compound, symmetry, functional, result
Ta2Ti2Sr3O12, Pn-3m, HSE06, calculated band-gap energy 3.53 eV
Ru18Ni6Ca9K2P24, Cmm2, r2SCAN, enthalpy of formation -0.91 eV per atom